Simulation summary

PET-OMat-S (machine-learned potential) predicts that PdAg3Co2Sn2 in Pm has a V/N of 17 Å3/atom.